Task: estimate the DFT-HSE06 result for nitrogen on the oxygen site near the interface of a-HfO$_{2}$ on a-SiO$_{2}$ (distance to interface 1 = 0.7 Å, in a-HfO$_{2}$, nearest neighbors 1 × Hf, 1 × Si) (remark: one site in one model; shallow levels aren't counted).
Answer: stable charge with the Fermi level at the VBM of amorphous HfO2 2 e and stable charge with the Fermi level at the CBM of amorphous HfO2 -1 e